First-principles data

Compound & Symmetry & System & Method & Remark & Result \\
\hline
ordered GaSe$_{0.75}$S$_{0.25}$ & Imm2 & Se$_{i}^{0}$, relative to the pure elements, supercell of 32 atoms & PBE+D3(BJ) & doubtful: the cells may differ in a second way, such as a distortion that only some of them made, so their differences needn't come from the stated change & formation energy 1.80 eV \\
dicopper tin trisulfide(010) surface & Cc & film 11.6 angstroms in thickness & r2SCAN & - & E$_{surf}$ 0.51 J/m² \\
HfSe2 & - & sheet & PBEsol & - & EA 5.01 eV \\
TaWMo & Fmm2 & - & PBE & - & cell volume per atom 16.6 Å³/atom \\
Cd$_{4}$Hg$_{2}$SSe$_{5}$ & P3m1 & Cl$_{Se}$ (site 5 of 5), 1 out of 15 & PET-OMat-S (machine-learned potential) & - & substitution energy E$_{sub}$ -0.61 eV \\
W2MoSi6 & C222 & - & PBEsol & - & unit-cell parameter a 4.579 Å; unit-cell edge length b 7.938 Å; length of lattice vector c 6.601 Å \\
HfZrTi$_{2}$O$_{8}$ & Imm2 & Al$_{Ti}$ (site 2 of 2), 16.7% Al doping & r2SCAN & - & calculated electronic gap between occupied and empty levels 0.000 eV \\
Zr$_{2}$ScRu$_{3}$P$_{3}$ & Amm2 & - & LDA & - & electronic density of states near the Fermi level (within about 0.4 eV) 0.513 states/eV per atom; mixing enthalpy with respect to P$\bar{6}$2m ScRuP and P$\bar{6}$2m ZrRuP 6.357 meV per atom \\
MgZn$_{2}$Se$_{3}$(11$\bar{2}$0) surface & P3m1 & film 4.1 angstroms in thickness & r2SCAN & - & EA 3.17 eV \\
vanadium dioxide(R) & - & Fe$_{V}$, +1.6% (001) epitaxial strain, dopant fraction 1/8 & PBEsol & doubtful & electronic density of states near the Fermi level (within about 0.4 eV) 0.516 states/eV per atom; electron spin polarization in an energy window around E$_{F}$ 55.19 %; net μ$_{spin}$ per cell 3.89 μ_B; largest local magnetic moment (spin contribution) 0.809 μ_B \\
ordered Zr$_{0.5}$Ti$_{0.5}$N & P$\bar{6}$m2 & Hf$_{Ti}$, 11.1% Hf doping & PBEsol & - & electronic density of states near the Fermi level (within about 0.4 eV) 0.295 states/eV per atom \\
Ru$_{2}$NiCu(11$\bar{2}$0) surface & R$\bar{3}$m & film 3.9 angstroms in thickness & PBE & - & electronic density of states near the Fermi level (within about 0.2 eV) 1.842 states/eV per atom \\
TlGa$_{3}$Al$_{4}$ & R$\bar{3}$m & - & MACE-MPA-0 (machine-learned potential) & - & cell volume per atom 19.1 Å³/atom \\
Pb3SnSeTe3 & P4/mmm & - & r2SCAN & - & unit-cell parameter a 4.537 Å; length of lattice vector c 12.81 Å \\
Hf$_{5}$NbN$_{6}$(100) surface & C2/m & film 14.2 angstroms in thickness & PBEsol & - & work function φ 3.70 eV \\
diniobium nitride & P$\bar{3}$m1 & W$_{Nb}$, 1 out of 18 & PBEsol & - & electronic density of states near the Fermi level (within about 0.4 eV) 0.469 states/eV per atom \\